DFT results

We ran vdW-DF on AlGaP2O8 [C2] and found that its E_mix (ref. GaPO4 and AlPO4, both C2221) is 0.732 meV atom⁻¹.